Calculated properties

Crystal & System & Theory & Remark & Result \\
\hline
the reaction CH3NCCH* + O* → CH2NCCH* + OH* on Ru(10-11) & - & RPBE//rev-vdW-DF2 & - & activation barrier from the separately adsorbed reactants 1.72 eV \\
the reaction Al(CH3)2* + MoF5* → Al(CH3)2F* + MoF4* on Mo(110) & - & rev-vdW-DF2 & this method missed its lab check; only an estimate, as no saddle converged; the top lies below the separated reactants or products & activation barrier from the separately adsorbed reactants -0.01 eV \\
step in which adsorbed NH3 and adsorbed F react to give adsorbed NH2 and adsorbed HF on Rh(211) & - & rev-vdW-DF2 & this method missed its lab check; a lower minimum lies just before the saddle & activation barrier from the separately adsorbed reactants 0.71 eV \\
the reaction BH3* + F* → BH2* + HF* on Ir(111) precovered with 7.8 F per nm² & 1.03 nm² cell & optB88-vdW//rev-vdW-DF2 & the same calculation in rev-vdW-DF2 missed its lab check on clean surfaces' barriers & activation barrier from the separately adsorbed reactants 0.62 eV; energy of the transition state less that on the clean surface, both relative to the gas 0.08 eV \\